Cd7HgS4Se4 [P1, #1], neutral vacancy on the cadmium sublattice (VCd) (site 3 of 7), 32-atom cell, chemical potentials of the pure elements; OFR2 (remark: doubtful: it includes the strain energy of another functional's geometry); defect formation energy 3.80 eV
Zr4Ru7Si6 [Im-3m], neutral Ru vacancy (12-fold site), 34-atom cell, from the pure elements; HSE06 (remark: doubtful: it includes the strain energy of another functional's geometry); defect formation energy 2.62 eV
Rh2Te [P31m, #157], neutral vacancy on the tellurium sublattice (VTe) (site 2 of 2), 27-atom cell, Rh-rich growth conditions; PET-OMAD-S (machine-learned potential); defect formation energy 2.17 eV
Mo4S7Te [Cm, #8], neutral tellurium self-interstitial (Te_i), 24-atom cell, chemical potentials of the pure elements; optB88-vdW (remark: doubtful: it includes the strain energy of another functional's geometry); defect formation energy 3.21 eV
ZrNbCo4 [F-43m], neutral Co vacancy, 24-atom cell, from the pure elements; HSE06 (remark: doubtful: it includes the strain energy of another functional's geometry); defect formation energy 1.81 eV
Cu2MnGeS4 [Pmn2_1, #31], neutral antisite germanium on the manganese sublattice (GeMn), 32-atom cell, chemical potentials of the pure elements; r2SCAN; defect formation energy 2.65 eV
CaCu12 [C2/m, #12], neutral carbon at an interstitial site (C_i), 26-atom cell, Ca-rich growth conditions; BEEF-vdW (remark: doubtful: it includes the strain energy of another functional's geometry); defect formation energy 2.42 eV
ScPS4, neutral S vacancy (site 4 of 4) in a sheet, 36-atom cell, from the pure elements; HSE06; defect formation energy 1.53 eV